{"compound": "otherwise clean AlN(11-20)", "system": "reaction C2H5* + H* → C2H6(g) (recombinative desorption) at two bonded surface atoms (Al-C2H5 and N-H), periodic cell with a 1.07 nm² cross section", "method": "r2SCAN+rVV10", "remark": "charges from the smooth valence density", "effective Bader charge at the TS geometry of the N atom taking part in the reaction [e]": -2.18, "effective Bader charge at the TS geometry of the Al atom taking part in the reaction [e]": 2.39, "effective Bader charge at the TS geometry of the H atom taking part in the reaction [e]": 0.32, "effective Bader charge at the TS geometry of the C atom taking part in the reaction [e]": -0.55}